First-principles data

Crystal; Symmetry; Method; ΔH_f [eV per atom]; experimental value
CaSbO3; R3; r²SCAN; -2.21; -
C7H13EuN2O12; P-1; r2SCAN+rVV10; -1.02; -
LaThVN4; Cmcm, no. 63; r²SCAN; -1.55; -
CsMnO2; C2/c; r2SCAN+U; -1.86; -
Nd6Si4S17; P-1; r²SCAN; -1.70; -
Ba3Fe2PtO9; P-3m1, no. 164; r2SCAN+U; -2.06; -
Hf4BTe5; C2/m; r2SCAN+rVV10; -0.88; -
V2Pd4Au3; C2/m, no. 12; r²SCAN; -0.19; -
RbK2Cu2Cl7; I4/mmm; r2SCAN+rVV10; -1.57; -
iron titanium trioxide; Cmcm, no. 63; r2SCAN+U; -2.52; FeTiO3 (ilmenite, R-3): formation enthalpy = -2.584 eV/atom (298 K)
CaLa2Se4; Fd-3m, no. 227; r2SCAN+rVV10; -2.20; -
Y5CTe5; C2/m, no. 12; r2SCAN+rVV10; -1.41; -
Mg2Co3Ga; R-3m, no. 166; r²SCAN; -0.14; -
Cs2SrGeBr6; Fm-3m, no. 225; r2SCAN+rVV10; -1.72; -
Ni6Cu5Sb; P2/m, no. 10; r²SCAN; 0.02; -
AuHf4N3; P63/mmc, no. 194; r²SCAN; -1.53; -
Ag3In2Sn; Cmcm; r²SCAN; 0.02; -
AgCuAlF6; C2/c, no. 15; r2SCAN+U; -2.58; -
LaZr8; I4/mmm; r²SCAN; 0.12; -
Hf2GeP; P63/mmc, no. 194; r²SCAN; -1.04; -
NaPt(SO4)2; C2/m; r²SCAN; -1.30; -
ZrNi5Pt6; Cmmm, no. 65; r²SCAN; -0.38; -
Ni6In2C; Fm-3m, no. 225; r²SCAN; -0.11; -
La7AsS5; Cmcm, no. 63; r2SCAN+rVV10; -2.14; -